Simulation summary

Crystal, Space group, Case, Theory, Calculated band gap [eV]
Cs₂LiTlCl₆, "Fm-3m, no. 225", +0.5% biaxial strain in the (001) plane, HSE06, 2.83